We ran HSE06 hybrid DFT on a (10-10)-oriented Sc4AgIn2Ga surface (space group R-3m) (5.6 Å slab) (remark: doubtful: it includes the strain energy of another functional's geometry) and found that its surface energy is 1.27 J/m2.